First-principles data

r²SCAN+rVV10 predicts that polar orthorhombic (Pca21) HfO2 with Sr on 3.12% of the cation sites and compensating vacancies on 1.56% of the O sites (film constrained in plane to the (001) net of the polar phase, biaxially strained by -1%, own lowest-energy orientation, alloy modeled by one Hf31SrO63 SQS) has an average QTAIM atomic charge of Sr of 1.58 e, an average QTAIM atomic charge of Hf of 2.72 e and an average QTAIM atomic charge of O of -1.36 e.
r²SCAN+rVV10 predicts that monoclinic (P21/c) HfO2 with Sr on 6.25% of the cation sites and compensating vacancies on 3.12% of the O sites, with the dopants filling adjacent cation planes in turn, normal to the polar phase's c axis (stress-free, Hf30Sr2O62 cell) has an average QTAIM atomic charge of Sr of 1.57 e, an average QTAIM atomic charge of Hf of 2.72 e and an average QTAIM atomic charge of O of -1.37 e.
r²SCAN+rVV10 gives polar orthorhombic (Pca21) Hf0.5Zr0.5O2 with Sr on 3.12% of the cation sites and compensating vacancies on 1.56% of the O sites ((001) film, +1% epitaxial strain, one Zr16Hf15SrO63 SQS supercell) an average QTAIM atomic charge of Sr of 1.59 e, an average QTAIM atomic charge of Hf of 2.73 e, an average QTAIM atomic charge of Zr of 2.69 e and an average QTAIM atomic charge of O of -1.36 e.